a-InGaZnO4 (cooling rate 270 K/ps), O atom (bonded to 2 In, 1 Ga and 1 Zn; to 2 In and 1 Ga without the defect; 2.05 Å from the defect) at an O vacancy holding one H (charge -1; as H on metal; the missing O was bonded to 1 In, 1 Ga and 1 Zn; nearest metals Zn at 1.5 Å, Ga at 2.0 Å, In at 2.8 Å, In at 3.2 Å and Ga at 3.3 Å) by LAK on r2SCAN geometries (remark: such values missed their lab check; a learned potential made the glass; it may ionize in a larger cell; metals trap two of the electrons, and in HSE06 such forms are almost never as stable as charge +1) → ¹⁷O quadrupolar coupling constant C_Q 2.89 MHz
amorphous indium gallium zinc oxide with an atomic ratio of In:Ga:Zn = 4:1:1, O atom (bonded to 2 In and 2 Ga; 2.45 Å from the defect) at an O vacancy holding one H (charge -1; as H on metal; the missing O was bonded to 3 In and 1 Ga; nearest metals In at 1.6 Å, In at 1.7 Å, In at 2.5 Å, In at 3.3 Å and In at 3.4 Å) by r²SCAN (remark: such values missed their lab check; a learned potential made the glass; it may ionize in a larger cell; metals trap two of the electrons, and in HSE06 such forms are almost never as stable as charge +1) → ¹⁷O quadrupolar coupling constant C_Q -2.20 MHz, EFG tensor asymmetry 0.37
amorphous In-Zn oxide (In:Zn = 2:1), O atom (bonded to 3 In and 1 Zn; 3.01 Å from the defect) at interstitial H (charge -1; as H on metal; nearest metals In at 1.8 Å, In at 2.1 Å, In at 2.7 Å, Zn at 3.1 Å and Zn at 3.4 Å) by HSE06 on r2SCAN geometries (remark: such values missed their lab check; a learned potential made the glass; usually not the lowest form at this charge) → ¹⁷O quadrupolar coupling constant C_Q -2.62 MHz
amorphous Ga-Zn oxide (Ga:Zn = 1:5), O atom (bonded to 4 Zn; 3.13 Å from the defect) at an O vacancy holding two H (charge 0; as two H on metals; the missing O was bonded to 4 Zn; nearest metals Zn at 1.7 Å, Zn at 1.8 Å, Zn at 2.8 Å, Zn at 2.9 Å and Zn at 3.7 Å) by r²SCAN (remark: such values missed their lab check; a learned potential made the glass) → ¹⁷O quadrupolar coupling constant C_Q 1.83 MHz, EFG tensor asymmetry 0.29
amorphous indium gallium zinc oxide with an atomic ratio of In:Ga:Zn = 1:1:2, O atom (bonded to 2 In and 2 Zn; 2.34 Å from the defect) at an O vacancy holding two H (charge 0; as two H on metals; the missing O was bonded to 3 In and 1 Zn; nearest metals In at 2.1 Å, Zn at 2.3 Å, In at 2.5 Å, In at 2.6 Å and Zn at 3.4 Å) by HSE06 on r2SCAN geometries (remark: such values missed their lab check; a learned potential made the glass; includes a lasting rearrangement of the glass) → ¹⁷O quadrupolar coupling constant C_Q 2.79 MHz
amorphous-phase Ga2O3, O atom (bonded to 3 Ga at 1.82 to 1.90 Å), no defects, quench #2 by r2SCAN with semicore states (remark: such values missed their lab check; a learned potential made the glass) → ¹⁷O quadrupolar coupling constant C_Q 5.24 MHz
amorphous indium gallium zinc oxide with an atomic ratio of In:Ga:Zn = 3:1:1, O atom (bonded to 2 In and 2 Ga at 1.93 to 2.30 Å), no defects, quench #3 by r²SCAN (remark: such values missed their lab check; a learned potential made the glass) → ¹⁷O quadrupolar coupling constant C_Q -2.13 MHz, EFG tensor asymmetry 0.34
amorphous-phase In2O3, O atom (bonded to 3 In; 2.44 Å from the defect) at an O vacancy holding one H (charge +1; as H on metal; the missing O was bonded to 4 In; nearest metals In at 2.2 Å, In at 2.2 Å, In at 2.4 Å, In at 2.6 Å and In at 3.6 Å) by HSE06 on r2SCAN geometries (remark: such values missed their lab check; a learned potential made the glass; includes a lasting rearrangement of the glass) → ¹⁷O quadrupolar coupling constant C_Q 6.43 MHz
amorphous indium gallium zinc oxide with an atomic ratio of In:Ga:Zn = 2:2:1, O atom (bonded to 1 In and 2 Ga at 1.87 to 2.14 Å), no defects, quench #3 by HSE06 on r2SCAN geometries (remark: such values missed their lab check; a learned potential made the glass) → ¹⁷O quadrupolar coupling constant C_Q 5.48 MHz
amorphous indium gallium zinc oxide with an atomic ratio of In:Ga:Zn = 10:1:1, O atom (bonded to 2 In and 2 Zn at 1.98 to 2.14 Å), no defects, quench #4 by r2SCAN with semicore states (remark: such values missed their lab check; a learned potential made the glass) → ¹⁷O quadrupolar coupling constant C_Q -1.76 MHz
amorphous indium gallium zinc oxide with an atomic ratio of In:Ga:Zn = 2:1:1, O atom (bonded to 1 In and 3 Zn; to 1 In and 2 Zn without the defect; 3.60 Å from the defect) at an O vacancy holding one H (charge -1; as H on metal; the missing O was bonded to 3 In and 1 Zn; nearest metals Zn at 1.8 Å, In at 2.2 Å, In at 2.7 Å, In at 2.8 Å and In at 3.4 Å) by HSE06 on r2SCAN geometries (remark: such values missed their lab check; a learned potential made the glass; it may ionize in a larger cell; metals trap two of the electrons, and in HSE06 such forms are almost never as stable as charge +1) → ¹⁷O quadrupolar coupling constant C_Q -2.69 MHz
amorphous ternary oxide containing indium and zinc in a mole ratio of 1 to 2, O atom (bonded to 1 In and 3 Zn; 2.71 Å from the defect) at interstitial H (charge -1; as a hydroxyl; nearest metals Zn at 2.5 Å, Zn at 2.5 Å, In at 2.5 Å, Zn at 2.6 Å and Zn at 2.8 Å) by LAK on r2SCAN geometries (remark: such values missed their lab check; a learned potential made the glass; metals trap two of the electrons, and in HSE06 such forms are almost never as stable as charge +1) → ¹⁷O quadrupolar coupling constant C_Q -1.73 MHz
amorphous indium gallium zinc oxide with an atomic ratio of In:Ga:Zn = 3:2:1, O atom (bonded to 2 In and 1 Zn; 3.55 Å from the defect) at interstitial H (charge -1; as a hydroxyl; nearest metals Ga at 2.4 Å, In at 2.8 Å, In at 2.9 Å, In at 3.1 Å and Ga at 3.1 Å) by LAK on r2SCAN geometries (remark: such values missed their lab check; a learned potential made the glass; metals trap two of the electrons, and in HSE06 such forms are almost never as stable as charge +1; includes a lasting rearrangement of the glass) → ¹⁷O quadrupolar coupling constant C_Q 3.58 MHz
amorphous ternary oxide containing indium and gallium in a mole ratio of 1 to 1, O atom (bonded to 2 In and 2 Ga; 3.43 Å from the defect) at an O vacancy holding one H (charge -1; as H on metal; the missing O was bonded to 3 In and 1 Ga; nearest metals In at 2.0 Å, Ga at 2.1 Å, In at 2.2 Å, In at 2.4 Å and Ga at 3.2 Å) by r²SCAN (remark: such values missed their lab check; a learned potential made the glass; it may ionize in a larger cell; metals trap two of the electrons, and in HSE06 such forms are almost never as stable as charge +1) → ¹⁷O quadrupolar coupling constant C_Q 3.01 MHz, EFG tensor asymmetry 0.09
amorphous indium gallium zinc oxide with an atomic ratio of In:Ga:Zn = 1:3:2, O atom (bonded to 2 In and 2 Ga at 1.96 to 2.33 Å), no defects, quench #1 by r²SCAN (remark: such values missed their lab check; a learned potential made the glass) → ¹⁷O quadrupolar coupling constant C_Q 2.61 MHz, EFG tensor asymmetry 0.49
amorphous ternary oxide containing indium and gallium in a mole ratio of 1 to 2, O atom (bonded to 1 In and 2 Ga; 3.78 Å from the defect) at an O vacancy holding one H (charge +1; as H on metal; the missing O was bonded to 1 In and 3 Ga; nearest metals Ga at 2.1 Å, Ga at 2.1 Å, In at 2.2 Å, Ga at 2.4 Å and Ga at 3.2 Å) by LAK on r2SCAN geometries (remark: such values missed their lab check; a learned potential made the glass) → ¹⁷O quadrupolar coupling constant C_Q 2.94 MHz
amorphous In-Ga-Zn oxide (In:Ga:Zn = 5:1:3), O atom (bonded to 2 In and 2 Zn; 3.45 Å from the defect) at an O vacancy holding one H (charge -1; as H on metal; the missing O was bonded to 1 Ga and 2 Zn; nearest metals In at 1.6 Å, In at 1.8 Å, Zn at 1.9 Å, Zn at 3.5 Å and In at 3.6 Å) by r²SCAN (remark: such values missed their lab check; a learned potential made the glass; it may ionize in a larger cell; metals trap two of the electrons, and in HSE06 such forms are almost never as stable as charge +1) → ¹⁷O quadrupolar coupling constant C_Q -2.47 MHz, EFG tensor asymmetry 0.60
amorphous indium gallium zinc oxide with an atomic ratio of In:Ga:Zn = 3:1:2, O atom (bonded to 3 In and 1 Zn; 3.93 Å from the defect) at an O vacancy holding one H (charge +1; as H on metal; the missing O was bonded to 4 In; nearest metals In at 2.1 Å, In at 2.3 Å, In at 2.3 Å, In at 2.5 Å and Ga at 3.5 Å) by r²SCAN (remark: such values missed their lab check; a learned potential made the glass) → ¹⁷O quadrupolar coupling constant C_Q -3.17 MHz, EFG tensor asymmetry 0.88
amorphous In-Ga-Zn oxide (In:Ga:Zn = 2:1:2), O atom (bonded to 3 In and 1 Zn; 3.51 Å from the defect) at interstitial H (charge -1; as a hydroxyl; nearest metals Zn at 2.3 Å, Zn at 2.4 Å, In at 2.5 Å, In at 2.7 Å and In at 3.3 Å) by LAK on r2SCAN geometries (remark: such values missed their lab check; a learned potential made the glass; metals trap two of the electrons, and in HSE06 such forms are almost never as stable as charge +1; includes a lasting rearrangement of the glass) → ¹⁷O quadrupolar coupling constant C_Q -2.63 MHz
amorphous ternary oxide containing indium and zinc in a mole ratio of 1 to 3, O atom (neighbours Zn at 1.94 Å (which has 4 O), In at 2.03 Å (5 O), Zn at 2.06 Å (4 O), Zn at 2.09 Å (6 O); 2.53 Å from the defect) at interstitial H (charge -1; as H on metal; nearest metals Zn at 1.7 Å, Zn at 1.7 Å, Zn at 2.9 Å, In at 2.9 Å and Zn at 3.1 Å) by LAK on r2SCAN geometries (remark: such values missed their lab check; a learned potential made the glass; usually not the lowest form at this charge) → ¹⁷O quadrupolar coupling constant C_Q -2.91 MHz, EFG tensor asymmetry 0.74
amorphous indium gallium zinc oxide with an atomic ratio of In:Ga:Zn = 1:2:1, O atom (bonded to 1 In and 2 Ga at 1.90 to 2.06 Å), no defects, quench #2 by r²SCAN (remark: such values missed their lab check; a learned potential made the glass) → ¹⁷O quadrupolar coupling constant C_Q 4.59 MHz, EFG tensor asymmetry 0.18
amorphous indium gallium zinc oxide with an atomic ratio of In:Ga:Zn = 1:3:6, O atom (bonded to 1 Ga and 2 Zn; 2.93 Å from the defect) at an O vacancy holding two H (charge +2; as one H on metal and a hydroxyl; the missing O was bonded to 1 In, 1 Ga and 2 Zn; nearest metals Ga at 1.9 Å, Zn at 2.0 Å, Zn at 2.2 Å, In at 3.1 Å and Ga at 3.5 Å) by r²SCAN (remark: such values missed their lab check; a learned potential made the glass) → ¹⁷O quadrupolar coupling constant C_Q 4.79 MHz, EFG tensor asymmetry 0.68
amorphous indium gallium zinc oxide with an atomic ratio of In:Ga:Zn = 4:2:3, O atom (bonded to 1 In, 1 Ga and 1 Zn; 3.48 Å from the defect) at an O vacancy holding one H (charge -1; as H on metal; the missing O was bonded to 2 In and 1 Ga; nearest metals In at 1.9 Å, In at 2.1 Å, Ga at 2.9 Å, In at 3.1 Å and Ga at 3.2 Å) by LAK on r2SCAN geometries (remark: such values missed their lab check; a learned potential made the glass; it may ionize in a larger cell; metals trap two of the electrons, and in HSE06 such forms are almost never as stable as charge +1; includes a lasting rearrangement of the glass) → ¹⁷O quadrupolar coupling constant C_Q 3.91 MHz
amorphous indium gallium zinc oxide with an atomic ratio of In:Ga:Zn = 5:1:6, O atom (bonded to 1 In, 1 Ga and 2 Zn; 3.28 Å from the defect) at interstitial H (charge -1; as H on metal; nearest metals Zn at 1.6 Å, Zn at 1.7 Å, In at 2.7 Å, In at 3.4 Å and Ga at 3.6 Å) by r²SCAN (remark: such values missed their lab check; a learned potential made the glass; usually not the lowest form at this charge; includes a lasting rearrangement of the glass) → ¹⁷O quadrupolar coupling constant C_Q 3.77 MHz, EFG tensor asymmetry 0.53
amorphous In-Zn oxide (In:Zn = 1:5), O atom (bonded to 1 In and 3 Zn; 2.75 Å from the defect) at an O vacancy holding two H (charge 0; as two H on metals; the missing O was bonded to 1 In and 3 Zn; nearest metals Zn at 2.0 Å, Zn at 2.1 Å, In at 2.4 Å, Zn at 2.6 Å and Zn at 2.6 Å) by HSE06 on r2SCAN geometries (remark: such values missed their lab check; a learned potential made the glass) → ¹⁷O quadrupolar coupling constant C_Q 3.20 MHz